OH-terminated amorphous SiO2 (4.1 OH nm⁻²), band of the Si-O stretch of O bonded to Mo and Si (the lower in wavenumber of 2 such; one mode per cell) at the reacting site before the step O-H* + (O)2MoCl3* → (O)3MoCl2* + HCl (earlier: MoCl5 binds at O-H and loses Cl as HCl, then the grafted group loses Cl as HCl to another O-H), 1.5 nm² cell; r²SCAN+rVV10 (remark: one small patch, and a learned potential made the glass; noisy force constants; less sure, as it couples to atoms that were held); share of the assigned vibration in the band: 75 %
MoO2I2 + H2O2 → MoO2(OOH)I + HI (gas-phase protonolysis); ωB97X-D3(BJ); reacting Mo-I bond length in reactant 1: 2.57 Å; BO_Mayer(Mo–I) of the reacting bond in reactant 1: 1.12; Hirshfeld atomic charge on molybdenum in reactant 1: 0.75 e; reacting H-O bond distance in reactant 2: 0.97 Å; Mayer bond order in reactant 2 of the H–O bond involved in the reaction: 0.98
slab model of the orthorhombic Pca21 Hf0.5Zr0.5O2 (111) surface (free-standing, 6 cation layers), polar axis c, Hf and Zr in alternate planes, with 1 × (OH⁻ added on the positive face and H⁺ added on the negative face), doped with 1 La for Hf and 1 interstitial H per 45 Å² cell, dopants in the outermost cation layer at the polarization's negative face; r²SCAN+rVV10 (remark: not checked against measurements; sensitive to the arrangement of H; the k-mesh can miss a band edge); ionization potential (IP) on the positive-polarization side: 6.58 eV; ionisation potential at the negatively polarised face: 4.93 eV; electron affinity (EA) on the face with positive polarisation charge: 2.62 eV; electron affinity of the negative polar surface: 0.98 eV; calculated VBM–CBM gap (counting any surface states): 3.96 eV
hexagonal La2O3 (P-3m1), F on O's site next to N on O's site, charge -1, spin 1/2, on the O site with 6 La at a mean 2.73 Å and the O site with 4 La at a mean 2.39 Å, about Cs symmetry, nucleus: La with 1 N at 2.33 Å, 5 O at 2.35 to 2.89 Å and 1 F at 2.82 Å, 3.73 Å from the atom with the most spin, mean of 2 alike; PBEsol on HSE06 geometries (remark: hardly checked against measurements for such a metal; this charge is never the stable one; the defect's images may have set the spin's place; the orbital term is left out, and may be large; the isotropic part lacks core polarization); A_iso(¹³⁹La): -4.99 MHz; axial component T of the ¹³⁹La A-tensor (A∥ = a_iso + 2T): 2.19 MHz
Mo interstitial in a-ZrSiO4, charge +1, Fermi level at mid-gap, mean over cells' lowest sites; r²SCAN+rVV10 on r²SCAN geometries (remark: not checked against measurements; a learned potential made the glass); formation energy in the Mo-rich limit (bulk Mo reference): 2.17 eV; solution energy referenced to the isolated Mo atom: -3.82 eV
F-43m InSb containing 4.5×10²⁰ cm⁻³ of Bi_Sb defects (3.12% of Sb sites), periodic array of neutral dopants, at the undoped r2SCAN+rVV10 lattice, no spin-orbit coupling; TASK on r²SCAN geometries (remark: not checked against measurements); v_doped/v_undoped (conduction band velocity, supercell folding corrected, at the filling level for one electron per dopant): 1.01; unfolded CB spectral weight at EF assuming 1 e⁻ per dopant: 99 %; contribution of bismuth orbitals to the conduction band at the hypothetical Fermi surface for one electron per dopant: 1.7 %; projected weight of the undoped conduction band on the atom to be replaced, at the level one electron per dopant would reach: 1.6 %
iridium (No. 225), Ag impurity on the (111) surface, unreconstructed, with the B step (close-packed, with a triangular microfacet), on the vicinal (332) surface with terraces 12.5 Å wide, one Ag per 8.1 Å of step, with Ag in place of a top-layer Ir atom in the terrace's middle; PBEsol; height h above the ideal (unrelaxed) terrace: 0.34 Å; closest Ag-Ir contact: 2.77 Å
β-Si3N4(0001) with 6.0 NH2 and 6.0 NH per nm², band of the wag of NH2 bonded to Hf and Si (mixed with the twist of NH2 bonded to Hf and Si; the highest in wavenumber of 3 such; one mode per cell) at the reacting site before the step N-HfCl3* + N2H4 → N-HfCl2(NHNH2)* + HCl (earlier: HfCl4 binds at N-H and loses Cl as HCl), 1.5 nm² cell; r²SCAN+rVV10; share of the assigned vibration in the band: 65 %
GaAl7N8 (Cm), Pt on Ga's site, an ordered alloy, with the pure elements as reservoirs; r²SCAN with HSE06 band edges (remark: not checked against measurements); ΔHf (EF = E_VBM + Eg/2): 5.87 eV; favored charge state for the Fermi level at the gap center: 0.00 e
scandium-doped HfO2 in the polar Pca2_1 phase, Sc on 12.5% of cation sites with compensating V_O on 3.12% of O sites, (111) film at 0% biaxial strain, one quasi-random Hf28Sc4O62 cell, uniform polarization reversal through the tetragonal structure; r²SCAN+rVV10 (remark: not checked against measurements; the tetragonal structure is distorted); ferroelectric switching barrier: 51.0 meV per formula unit; ΔE between final and initial polarization states, E_final − E_initial, with dopants kept on their original sites: 24.0 meV per formula unit; spontaneous polarisation along c, taken as half the switched charge: 43.1 μC cm⁻²; out-of-plane spontaneous polarization: 25.1 μC cm⁻²
gallium(III) phosphide (No. 216), Mg substituting for Ga at the P core of a 30° Shockley partial, Burgers vector 1/6⟨112⟩, line along ⟨110⟩, glide plane (111), core structure: glide set, with its core atoms paired along the line, one defect per 15.4 Å of line; HSE06 on r²SCAN geometries (remark: the same calculation in r2SCAN missed its lab check in Si; includes the potential of a charged line, which depends on the cell); binding energy to the dislocation (positive = attractive) at a Fermi level 0.36 eV above the VBM: 0.69 eV; binding energy to the dislocation (positive = attractive) at a Fermi level 1.34 eV above the VBM: 0.69 eV
gaseous HfCl3(hmds), name: (bis(trimethylsilyl)amido)trichlorohafnium; binary-encounter-Bethe (BEB) theory on Hartree-Fock orbitals with an ωB97M-V threshold (remark: not checked against measurements); peak value of the total electron ionisation cross-section Q_ion: 36.5 Å²; electron energy E_max at peak ionization cross section: 73 eV
Mo-for-N substitution at one site 0.8 Å below the N-terminated epsilon-TaN(10-11) surface, Mo relaxes off the site; RPBE on rescaled rev-vdW-DF2 geometries (remark: the same calculation in rev-vdW-DF2 missed its lab check on pure metals); E_subst(Mo_N) relative to Mo(s) and NH3(g) − 3/2 H2: 2.32 eV
adsorbate-free Pt(111) surface, ordered monolayer of the alkyne C6H10 (R-C≡CH → RCC* + ½ H2, R = butyl), 4.28 molecules per nm², 2 per cell; BEEF-vdW on rev-vdW-DF2 geometries (remark: this kind of calculation missed its lab check; such changes were mostly too negative; includes a rearrangement of the surface); ΔWF upon coating: -2.05 eV
Si(100)-(2×1) in the aligned arrangement of OH and H, one of each per dimer, the OH all on the same side of the row, recoil ejection of SiH from the surface, kick along the outward normal to the group SiH as a whole, which has 3 Si-Si bonds to the surface and whose Si lies 2.04 Å below the highest atom, 1.18 nm² cell at 0 K; r²SCAN+rVV10 on r²SCAN geometries (remark: the same calculation in r2SCAN missed its lab check on differences between elements' cohesive energies); unrelaxed removal energy of neutral SiH (all atoms fixed): 7.14 eV
thermal ALD of NiAl on Al-terminated NiAl(100) from NiCp(NO), then Al(CH3CH(CH2)CH3)3, doses: 10 Pa for 2 s then 100 Pa for 10 s, with 5 s purges; a mean-field microkinetic model on optB88-vdW//rev-vdW-DF2 (worse than guessing on published processes) (remark: this model missed its lab check; growth from the precursor alone may be false; the precursor already loosens a ligand as it lands; the model has no sink for the precursor's carbon, so any that stays limits growth; saturation is unsure, as dense layers rebuild the surface; no growth of NiAl, with solid C favoured; that may be false, as this functional puts deposition too far uphill; the co-reactant alone keeps depositing its own metal); net Al atom uptake per ALD cycle at 200 °C: 0.00 atoms/nm²; net Ni atom uptake per ALD cycle at 200 °C: 0.00 atoms/nm²; net Al atom uptake per ALD cycle at 300 °C: 0.00 atoms/nm²; net Ni atom uptake per ALD cycle at 300 °C: 0.00 atoms/nm²; net Al atom uptake per ALD cycle at 400 °C: 0.00 atoms/nm²; net Ni atom uptake per ALD cycle at 400 °C: 0.00 atoms/nm²
the reaction Rh(MeCp)(chd)* → Rh(cyclo[C(CH2)CHCHCHCH])(chd)* + H* on Rh(211) precovered with 7.9 O per nm², 1.78 nm² cell, chd: 1,3-cyclohexadiene; optB88-vdW//rev-vdW-DF2 (remark: the same calculation in rev-vdW-DF2 missed its lab check on clean surfaces' barriers; the layer rearranges into a higher form than its reference, and a lower one may exist; it binds differently on the clean surface); ΔEa,app (covered − clean), with gas-phase reference states: 1.80 eV
short-circuited Cr(111)/HfO2(111)/Cr(111) capacitor with the film in the ferroelectric Pca2_1 phase, 6 cation planes thick, bcc Cr strained to fit the film, abrupt single-domain model, polarization counted from cubic fluorite, planes counted from the interface that the polarization points away from; r²SCAN+rVV10 (remark: not checked against measurements; the electrode is strained by up to 5.6%); g(EF) for cation layer 1: 0.072 per eV per cation; g(EF) for cation layer 2: 0.0036 per eV per cation; g(EF) for cation layer 3: 0.00020 per eV per cation; g(EF) for cation layer 4: 0.00033 per eV per cation; g(EF) for cation layer 5: 0.0056 per eV per cation; g(EF) for cation layer 6: 0.12 per eV per cation
short-circuited capacitor of monoclinic P21/c Hf0.5Zr0.5O2 (001) between O-terminated IrO2(100) electrodes, 8 cation planes thick, ordered alloy, clamped to the polar phase's lattice, twofold axis a along the polar phase's long axis, rutile IrO2 strained to fit the film, abrupt single-domain model, at the wider of its two interfaces; r²SCAN+rVV10 (remark: not checked against measurements; the film reconstructed here); 2D density of O(film)···Ir(electrode) close contacts: 6.3 per nm²; shortest O(film)–Ir(electrode) distance: 1.94 Å; interatomic distance averaged over O(film)···Ir(electrode) contacts: 2.00 Å; 2D density of Hf(film)···O(electrode) close contacts: 5.0 per nm²; shortest Hf(film)–O(electrode) distance: 2.11 Å; interatomic distance averaged over Hf(film)···O(electrode) contacts: 2.18 Å
Na substituting for Ni in amorphous Ni60Nb40, mean over sites; RPBE on r²SCAN geometries (remark: not checked against measurements; a learned potential made the glass; only 2 sites gave a value); substitution energy relative to bulk Na and bulk Ni: 3.22 eV
wurtzite GaN co-doped with Li (16.7% of cation sites) and Nb (16.7% of cation sites), stress-free, one quasi-random Ga32Li8Nb8N48 cell, lowest unconstrained path found for polarization reversal in 48 formula units; HSE06 on r²SCAN+rVV10 geometries (remark: not checked against measurements); ferroelectric switching barrier: 51.6 meV per formula unit
Co (Fm-3m), interstitial Br, ferromagnetic, under 1 bar each of HBr and H2, if no compound forms; r²SCAN on rescaled RPBE geometries (remark: not checked against measurements; the small cell strains the interstitial, raising its energy; this functional tends to overestimate metals' moments); log10 of the equilibrium concentration of dissolved Br in atoms per host atom at 100 °C: -107.8; log10 of the equilibrium concentration of dissolved Br in atoms per host atom at 400 °C: -61.8; log10 of the equilibrium concentration of dissolved Br in atoms per host atom at 800 °C: -40.3
a single Al adatom at an A step (with a square microfacet) of Os(0001); RPBE; energy change on moving from the terrace to the foot of the step: -1.286 eV
gas-phase ligand exchange V(N(CH3)2)4 + SiH2Cl2 → V(N(CH3)2)3Cl + SiH2ClN(CH3)2; PW6B95-D3(BJ)//ωB97X-D3(BJ) (remark: not checked against measurements; part of the path wasn't followed, so the barrier may be higher); enthalpy of the doublet transition state relative to the separated reactants at 298 K: 12.4 kJ/mol